Simulation summary

Within r²SCAN, CsCl-type LaIn in Pm-3m is found to have a hyperbolic window width ΔE of 0.00 eV, a chroma of 6, a L* of 82.4, an a* (CIE 1976 L*a*b*) of -5, a b* (yellowness/blueness) of 2 and a lowest principal plasma energy of 3.19 eV.
FeNi8 in I4/mmm was studied in r²SCAN, where its hyperbolic window width ΔE equals 0.00 eV, its chroma equals 1, its L* equals 86.2, its a* (CIE 1976 L*a*b*) equals -1, its b* (yellowness/blueness) equals 0.0 and its lowest principal plasma energy equals 6.49 eV.
Within r²SCAN, Sc3BiTe2 in Immm is found to have a hyperbolic window width ΔE of 0.00 eV, a chroma of 6, a L* of 62.6, an a* (CIE 1976 L*a*b*) of 1, a b* (yellowness/blueness) of -6 and a lowest principal plasma energy of 3.90 eV.
GaZn3Li in Cmcm was studied in r²SCAN, where its hyperbolic window width ΔE equals 0.00 eV, its chroma equals 3, its L* equals 85.5, its a* (CIE 1976 L*a*b*) equals -1, its b* (yellowness/blueness) equals -3 and its lowest principal plasma energy equals 5.47 eV.
Within r2SCAN+rVV10, Y2BaO2 in I4/mmm is found to have a hyperbolic window width ΔE of 0.00 eV, a chroma of 18, a L* of 62, an a* (CIE 1976 L*a*b*) of -7, a b* (yellowness/blueness) of 17 and a lowest principal plasma energy of 1.27 eV.
Within r2SCAN+rVV10, Ga3Se in R-3m is found to have a hyperbolic window width ΔE of 0.00 eV, a chroma of 1, a L* of 87, an a* (CIE 1976 L*a*b*) of -1, a b* (yellowness/blueness) of 0.0 and a lowest principal plasma energy of 6.94 eV.
Within r²SCAN, AlCo3Fe2 in Cmmm is found to have a hyperbolic window width ΔE of 0.00 eV, a chroma of 2, a L* of 79, an a* (CIE 1976 L*a*b*) of -2, a b* (yellowness/blueness) of 1 and a lowest principal plasma energy of 5.40 eV.
MoSnO4 in I41md was studied in r²SCAN, where its hyperbolic window width ΔE equals 0.00 eV, its chroma equals 10, its L* equals 42, its a* (CIE 1976 L*a*b*) equals -3, its b* (yellowness/blueness) equals -9 and its α_sol (flat surface) equals 81 %.